Task: estimate the r2SCAN meta-GGA result for MoWO4 (P4/mmm) (remark: doubtful: the cell and its end members may not have kept one structure).
Answer: ΔH_mix relative to MoO2 (Fm-3m) and WO2 (Fm-3m) -149.9 meV per atom